First-principles data

## Zr<sub>6</sub>IrSb<sub>2</sub> (P31m), neutral zirconium vacancy defect (13-fold site), supercell size: 27 atoms
GGA-PBEsol results
N(E) within ~0.4 eV of E<sub>F</sub>: 0.921 states/eV per atom

## VNbO4 (Pmma), neutral H interstitial, 24-atom cell
r²SCAN results
N(E) within ~0.4 eV of E<sub>F</sub>: 0.267 states/eV per atom
spin polarization around the Fermi energy: 62.16 %
net magnetic moment of the simulation cell (spin only): 6.149 Bohr magnetons
maximum atom-resolved spin moment: 1.203 Bohr magnetons

## Mg14GaSn (Amm2), neutral H interstitial, 32-atom cell
optB86b-vdW results
N(E) within ~0.4 eV of E<sub>F</sub>: 0.383 states/eV per atom

## HfTi<sub>2</sub>In (P4/mmm), neutral interstitial oxygen atom, supercell size: 32 atoms
OFR2 results
N(E) within ~0.4 eV of E<sub>F</sub>: 1.136 states/eV per atom

## Fe5Al8 (I-43m)
BEEF-vdW results
N(E) within ~0.4 eV of E<sub>F</sub>: 0.519 states/eV per atom
spin polarization around the Fermi energy: -52.70 %
maximum atom-resolved spin moment: 1.871 Bohr magnetons

## fluorite-type platinum dialuminide (Fm-3m), magnesium-for-platinum substitution, 1 in every 8 substituted
GGA-PBEsol results
N(E) within ~0.4 eV of E<sub>F</sub>: 0.391 states/eV per atom

## PtPdSn<sub>4</sub> (P4/mmm), gold-for-platinum substitution, 1 in every 4 substituted
r²SCAN results
N(E) within ~0.4 eV of E<sub>F</sub>: 0.361 states/eV per atom

## Hf<sub>4</sub>AuC<sub>2</sub>S (P-6m2), nitrogen-for-carbon substitution, 1 in every 8 substituted
r2SCAN+SOC results
N(E) within ~0.4 eV of E<sub>F</sub>: 0.401 states/eV per atom

## Ti<sub>3</sub>Mo<sub>2</sub>Si<sub>3</sub>C<sub>8</sub> (P3m1), gallium-for-silicon substitution (site 1 of 3), x_Ga = 11.1%
r²SCAN results
N(E) within ~0.4 eV of E<sub>F</sub>: 0.324 states/eV per atom

## Mn<sub>6</sub>Co<sub>5</sub>Pt (Immm), neutral cobalt vacancy defect (site 1 of 3), supercell size: 24 atoms
HSE results
N(E) within ~0.4 eV of E<sub>F</sub>: 0.419 states/eV per atom
spin polarization around the Fermi energy: -44.16 %
net magnetic moment of the simulation cell (spin only): 59.6 Bohr magnetons
maximum atom-resolved spin moment: 3.872 Bohr magnetons

## Zr<sub>3</sub>TiPt<sub>4</sub>Pd<sub>8</sub> (I4/mmm)
r²SCAN results
remark: doubtful: the average over energy may be far from the value at the Fermi level itself, and can even change the other way
N(E) within ~0.4 eV of E<sub>F</sub>: 0.488 states/eV per atom

## iron(II,III) oxide (Fe<sub>3</sub>O<sub>4</sub>) (Amm2), aluminum-for-iron substitution (site 1 of 2), 1 in every 18 substituted
GGA-PBEsol results
remark: doubtful: the cell isn't fully relaxed
N(E) within ~0.4 eV of E<sub>F</sub>: 0.510 states/eV per atom
spin polarization around the Fermi energy: -7.79 %
net magnetic moment of the simulation cell (spin only): 5.005 Bohr magnetons
maximum atom-resolved spin moment: 3.525 Bohr magnetons

## MgHf<sub>2</sub>Ni<sub>9</sub> (P4/mmm)
GGA-PBEsol results
N(E) within ~0.4 eV of E<sub>F</sub>: 0.873 states/eV per atom
spin polarization around the Fermi energy: -20.08 %
maximum atom-resolved spin moment: 0.356 Bohr magnetons

## Rb<sub>2</sub>LiCdF<sub>6</sub> (Fm-3m)
r²SCAN results
N(E) within ~0.4 eV of E<sub>F</sub>: 0.564 states/eV per atom

## CaPtAs (P-6m2)
rMS-RPBEl results
N(E) within ~0.4 eV of E<sub>F</sub>: 0.430 states/eV per atom

## Ta<sub>3</sub>Nb<sub>3</sub>W<sub>2</sub>C<sub>4</sub> (P3m1), zirconium-for-tantalum substitution (site 2 of 3), 1 in every 12 substituted
SCAN+rVV10 results
N(E) within ~0.4 eV of E<sub>F</sub>: 0.365 states/eV per atom

## HfTaC2 (R-3m), neutral Hf vacancy, 28-atom cell
GGA-PBEsol results
N(E) within ~0.4 eV of E<sub>F</sub>: 0.214 states/eV per atom

## Ti<sub>4</sub>N<sub>3</sub> (Cmmm), tin-for-titanium substitution (5-fold site), 1 in every 16 substituted
GGA-PBEsol results
N(E) within ~0.4 eV of E<sub>F</sub>: 0.501 states/eV per atom

## AuCu<sub>4</sub>In (F-43m), tin-for-indium substitution, 1 in every 4 substituted
WC results
N(E) within ~0.4 eV of E<sub>F</sub>: 0.346 states/eV per atom

## VRh<sub>6</sub>Ga (P4/mmm), neutral rhodium vacancy defect (next to 8 Rh and 4 V), supercell size: 32 atoms
SG4 results
N(E) within ~0.4 eV of E<sub>F</sub>: 0.964 states/eV per atom

## LaPdGaN (P4/nmm), neutral La vacancy, 32-atom cell
HSE results
N(E) within ~0.4 eV of E<sub>F</sub>: 0.242 states/eV per atom

## PtCuTe<sub>4</sub> (P2/m), cobalt-for-copper substitution, 1 in every 8 substituted
r2SCAN+rVV10 results
N(E) within ~0.4 eV of E<sub>F</sub>: 0.480 states/eV per atom

## Au<sub>4</sub>GeSb<sub>3</sub> (Pm-3m), nickel-for-gold substitution (next to 6 Sb), 1 in every 16 substituted
HSE results
N(E) within ~0.4 eV of E<sub>F</sub>: 0.354 states/eV per atom

## YSc2Cu (Cmcm), neutral Sc-on-Y antisite, 32-atom cell
r²SCAN results
N(E) within ~0.4 eV of E<sub>F</sub>: 0.999 states/eV per atom